First-principles data

Formula	System	Functional	Remark	Result
methylated amorphous SiO2 with 2.8 Si-CH3/nm² and 1.4 OH/nm² (model of SiOCH)	reaction O-H* + RuCp2 → O-Ru(C5H5)* + CpH (RuCp2 = bis(cyclopentadienyl)ruthenium) at a full inhibitor layer of acetic acid (bound by AcOH + OH* → C2H3O2* + H2O; 0.7 per nm²), 10 Pa gas pressure, 1.45 nm² cell	transition-state theory on r²SCAN+rVV10	not checked against measurements; one patch of a glass that a learned potential made; the slab may have a lower form; with estimated vibrations	log10 of the net rate per site in s⁻¹ at 150 °C, ignoring competing reactions -26.1; log10 of the net rate per site in s⁻¹ at 250 °C, ignoring competing reactions -20.3; log10 of the net rate per site in s⁻¹ at 350 °C, ignoring competing reactions -16.4
H/Si(110) (1 H on each first-layer Si)	reaction BuSH → SBu* + H* (by S-H scission, opening one of the surface's Si-Si bonds; BuSH = butanethiol), 10 Pa gas pressure, 1.25 nm² cell	transition-state theory on optB88-vdW//r²SCAN+rVV10	r2SCAN+rVV10 missed its lab check on sticking probabilities; the product can fall back, so it assumes a further step that takes 1 s	log10 of the net rate per site in s⁻¹ at 150 °C, ignoring competing reactions -14.7; log10 of the net rate per site in s⁻¹ at 250 °C, ignoring competing reactions -12.1; log10 of the net rate per site in s⁻¹ at 350 °C, ignoring competing reactions -10.5; log10 of the net rate per site in s⁻¹ at 450 °C, ignoring competing reactions -10.6
bare Mo(110) slab	reaction SiPh(OMe)3 → SiPh(OMe)2* + OMe* (SiPh(OMe)3 = trimethoxy(phenyl)silane), 10 Pa gas pressure, 1.12 nm² cell	transition-state theory on rev-vdW-DF2//r²SCAN+rVV10	this method missed its lab check on sticking probabilities; crowded by its periodic images; the product can fall back, so it assumes a further step that takes 1 s	log10 of the net rate per site in s⁻¹ at 150 °C, ignoring competing reactions 4.3; log10 of the net rate per site in s⁻¹ at 250 °C, ignoring competing reactions 4.2; log10 of the net rate per site in s⁻¹ at 350 °C, ignoring competing reactions 4.0; log10 of the net rate per site in s⁻¹ at 450 °C, ignoring competing reactions 3.6
amorphous Al2O3 surface bearing 7.2 OH groups per nm²	reaction C2H5O* + H* → EtOH at a full inhibitor layer of ethanol (bound by EtOH + OH* → C2H5O* + H2O; 5.4 per nm²), slab cell with a surface area of 1.11 nm²	transition-state theory on optB88-vdW//r²SCAN+rVV10	r2SCAN+rVV10 missed its lab check on layers' densities and losses; one patch of a glass that a learned potential made; the loss may only thin the layer; the slab has a lower form	log10 of the net rate per site in s⁻¹ at 150 °C, ignoring competing reactions 7.6; log10 of the net rate per site in s⁻¹ at 250 °C, ignoring competing reactions 9.3; log10 of the net rate per site in s⁻¹ at 350 °C, ignoring competing reactions 10.5; log10 of the net rate per site in s⁻¹ at 450 °C, ignoring competing reactions 11.1
amorphous WO3 surface bearing 4.1 OH groups per square nanometer, a model of the native oxide on W metal	reaction [C2H3O2]* + MoO2Cl2 → Cl* + [C2H3O2]MoO2Cl at a full inhibitor layer of acetic acid (bound by AcOH + OH* → C2H3O2* + H2O; 3.4 per nm²), less one molecule per cell,, 10 Pa gas pressure, 1.46 nm² cell	transition-state theory on rev-vdW-DF2//r²SCAN+rVV10	not checked against measurements; from a constrained structure, not a true saddle; one patch of a glass that a learned potential made; with estimated vibrations	log10 of the net rate per site in s⁻¹ at 250 °C, ignoring competing reactions -14.3; log10 of the net rate per site in s⁻¹ at 400 °C, ignoring competing reactions -11.2; log10 of the net rate per site in s⁻¹ at 550 °C, ignoring competing reactions -9.2
non-crystalline Si3N4 with 4.3 surface NH2 and 4.3 surface NH per square nanometer	reaction N-H* + HfCp(OMe)3 → N-Hf(C5H5)(OMe)2* + MeOH (HfCp(OMe)3 = (cyclopentadienyl)trimethoxohafnium) at a full inhibitor layer of acetylacetone (enol) (bound by Hacac + NH2* → C5H7O2* + NH3; 3.4 per nm²), 10 Pa gas pressure, 1.16 nm² cell	transition-state theory on HSE06-D3(BJ)//r²SCAN+rVV10	not checked against measurements; from a constrained structure, not a true saddle; its edge-sharing tetrahedra may be unusually reactive; one patch of a glass that a learned potential made; the final products' energy is unknown; the slab has a lower form; with estimated vibrations	log10 of the net rate per site in s⁻¹ at 150 °C, ignoring competing reactions -51.8; log10 of the net rate per site in s⁻¹ at 250 °C, ignoring competing reactions -43.0; log10 of the net rate per site in s⁻¹ at 350 °C, ignoring competing reactions -36.9
bare Cu(111) slab	reaction Ru(tmm)(CO)3 → Ru(tmm)(CO)2* + CO* (Ru(tmm)(CO)3 = tricarbonyl(trimethylenemethane)ruthenium) at a full inhibitor layer of acetylacetone (enol) (bound by Hacac → C5H7O2* + ½ H2; 2.7 per nm²), 10 Pa gas pressure, 1.48 nm² cell	transition-state theory on optB88-vdW//r²SCAN+rVV10	not checked against measurements; from a constrained structure, not a true saddle; the inhibitors move aside, over an unknown barrier; the product can fall back, so it assumes a further step that takes 1 s; the top may be a constrained point on the way into the layer; with estimated vibrations	log10 of the net rate per site in s⁻¹ at 150 °C, ignoring competing reactions -8.6; log10 of the net rate per site in s⁻¹ at 250 °C, ignoring competing reactions -9.4; log10 of the net rate per site in s⁻¹ at 350 °C, ignoring competing reactions -9.9
bare Ru(0001) slab	reaction Hf(NMe2)4 → C8H23HfN4* + H* (by C-H scission; Hf(NMe2)4 = tetrakis(dimethylamido)hafnium) at a full inhibitor layer of ethanol (bound by EtOH → C2H5O* + ½ H2; 5.7 per nm²), less one molecule per cell,, 10 Pa gas pressure, 1.57 nm² cell	transition-state theory on r²SCAN+rVV10	not checked against measurements; an unconfirmed saddle; assumes that the H is carried off; the inhibitors move aside, over an unknown barrier; with estimated vibrations	log10 of the net rate per site in s⁻¹ at 150 °C, ignoring competing reactions -4.8; log10 of the net rate per site in s⁻¹ at 250 °C, ignoring competing reactions -5.1; log10 of the net rate per site in s⁻¹ at 350 °C, ignoring competing reactions -5.4
amorphous Ta2O5 surface bearing 4.7 OH groups per nm²	reaction O-[C3H9Si]* + Ru(EtCp)2 → O-Ru(EtCp)* + [C3H9Si]EtCp (Ru(EtCp)2 = bis(ethylcyclopentadienyl)ruthenium) at a full inhibitor layer of (dimethylamino)trimethylsilane (bound by SiMe3(NMe2) + H* → SiC3H9* + C2H7N; 3.9 per nm²), less one molecule per cell,, 10 Pa gas pressure, 1.27 nm² cell	transition-state theory on rev-vdW-DF2//r²SCAN+rVV10	not checked against measurements; a higher saddle may lie on the way; crowded by its periodic images; from a constrained structure, not a true saddle; one patch of a glass that a learned potential made; the slab has a lower form; with estimated vibrations	log10 of the net rate per site in s⁻¹ at 150 °C, ignoring competing reactions -31.2; log10 of the net rate per site in s⁻¹ at 250 °C, ignoring competing reactions -25.7; log10 of the net rate per site in s⁻¹ at 350 °C, ignoring competing reactions -21.9
bare W(110)	reaction [S]* + Mo(NMe2)4 → NMe2* + [S]Mo(NMe2)3* (Mo(NMe2)4 = tetrakis(dimethylamido)molybdenum) at a full inhibitor layer of butanethiol (bound by BuSH → C4H9* + S* + ½ H2; 2.7 per nm²), 1.48 nm² cell, gas at 10 Pa	transition-state theory on r²SCAN+rVV10	not checked against measurements; from a constrained structure, not a true saddle; the product can fall back, so it assumes a further step that takes 1 s; the top may be a constrained point on the way into the layer; with estimated vibrations	log10 of the net rate per site in s⁻¹ at 150 °C, ignoring competing reactions -9.5; log10 of the net rate per site in s⁻¹ at 250 °C, ignoring competing reactions -11.1; log10 of the net rate per site in s⁻¹ at 350 °C, ignoring competing reactions -12.2
amorphous TiO2 surface bearing 4.1 OH groups per nm²	reaction OH* + BuPO3H2 → O2P(OH)Bu* + H2O (BuPO3H2 = butylphosphonic acid), 10 Pa gas pressure, 1.46 nm² cell	transition-state theory on r²SCAN+rVV10	this method missed its lab check on sticking probabilities; an upper limit; no saddle was found; one patch of a glass that a learned potential made; other bonds change too; the path is probably at a poor site; with estimated vibrations	log10 of the net rate per site in s⁻¹ at 150 °C, ignoring competing reactions 4.3; log10 of the net rate per site in s⁻¹ at 250 °C, ignoring competing reactions 4.3; log10 of the net rate per site in s⁻¹ at 350 °C, ignoring competing reactions 4.3; log10 of the net rate per site in s⁻¹ at 450 °C, ignoring competing reactions 4.2
bare TiN(100) slab	reaction [C2H3O2]* + MoO2Cl2 → Cl* + [C2H3O2]MoO2Cl* at a full inhibitor layer of acetic acid (bound by AcOH → C2H3O2* + ½ H2; 5.6 per nm²), 10 Pa gas pressure, 1.78 nm² cell	transition-state theory on rev-vdW-DF2//r²SCAN+rVV10	not checked against measurements; from a constrained structure, not a true saddle; in the adsorbed product the ligand only bridges to the surface; the adsorbed precursor is ionized, so this holds only at about one per cell; the product can fall back, so it assumes a further step that takes 1 s; with estimated vibrations	log10 of the net rate per site in s⁻¹ at 250 °C, ignoring competing reactions -17.5; log10 of the net rate per site in s⁻¹ at 400 °C, ignoring competing reactions -17.0; log10 of the net rate per site in s⁻¹ at 550 °C, ignoring competing reactions -16.7
hydroxylated monoclinic ZrO2(-111), with 4.5 bridging OH per nm²	reaction O-H* + Ru(EtCp)2 → O-Ru(EtCp)* + EtCpH (Ru(EtCp)2 = bis(ethylcyclopentadienyl)ruthenium) at a full inhibitor layer of trimethoxy(propyl)silane (bound by Si(nPr)(OMe)3 + H* → SiC5H13O2* + CH4O; 2.3 per nm²), 1.33 nm² cell, gas at 10 Pa	transition-state theory on ωB97M-V//r²SCAN+rVV10	not checked against measurements; from a constrained structure, not a true saddle; the final products' energy is unknown; with estimated vibrations	log10 of the net rate per site in s⁻¹ at 150 °C, ignoring competing reactions -48.5; log10 of the net rate per site in s⁻¹ at 250 °C, ignoring competing reactions -39.6; log10 of the net rate per site in s⁻¹ at 350 °C, ignoring competing reactions -33.5
amorphous HfO2 surface bearing 6.7 OH groups per nm²	reaction O-H* + Hf(OtBu)4 → O-Hf(OtBu)3* + tBuOH (Hf(OtBu)4 = tetrakis(tert-butoxo)hafnium) at a full inhibitor layer of aniline (bound by aniline + OH* → C6H6N* + H2O; 4.2 per nm²), 10 Pa gas pressure, 1.19 nm² cell	transition-state theory on optB88-vdW//r²SCAN+rVV10	not checked against measurements; a surface atom is drawn up, over an unknown barrier; an unconfirmed saddle; crowded by its periodic images; one patch of a glass that a learned potential made; the separated products may be too high; with estimated vibrations	log10 of the net rate per site in s⁻¹ at 150 °C, ignoring competing reactions -18.3; log10 of the net rate per site in s⁻¹ at 250 °C, ignoring competing reactions -16.3; log10 of the net rate per site in s⁻¹ at 350 °C, ignoring competing reactions -15.0
bare Co(0001) slab	reaction [C5H14NSi]* + CoCp2 → C5H5* + [C5H14NSi]Co(C5H5)* (CoCp2 = bis(cyclopentadienyl)cobalt) at a full inhibitor layer of (dimethylamino)trimethylsilane (bound by SiMe3(NMe2) → SiC5H14N* + ½ H2; 2.0 per nm²), less one molecule per cell,, 10 Pa gas pressure, 1.47 nm² cell	transition-state theory on optB88-vdW//r²SCAN+rVV10	not checked against measurements; from a constrained structure, not a true saddle; the final products' energy is unknown; with estimated vibrations	log10 of the net rate per site in s⁻¹ at 150 °C, ignoring competing reactions -22.9; log10 of the net rate per site in s⁻¹ at 250 °C, ignoring competing reactions -16.9; log10 of the net rate per site in s⁻¹ at 350 °C, ignoring competing reactions -14.2
dimerized (100) face of Si0.5Ge0.5 (2×1 reconstruction, every dimer atom singly Cl-terminated)	reaction Ge2H6 → GeH2(GeH3)* + H*, 10 Pa gas pressure, 1.22 nm² cell	transition-state theory on rev-vdW-DF2//r²SCAN+rVV10	this method missed its lab check on sticking probabilities; a lower, reacted state exists; one random arrangement of the alloy; the product can fall back, so it assumes a further step that takes 1 s; with estimated vibrations	log10 of the net rate per site in s⁻¹ at 150 °C, ignoring competing reactions -16.1; log10 of the net rate per site in s⁻¹ at 250 °C, ignoring competing reactions -15.3; log10 of the net rate per site in s⁻¹ at 350 °C, ignoring competing reactions -14.9; log10 of the net rate per site in s⁻¹ at 450 °C, ignoring competing reactions -14.7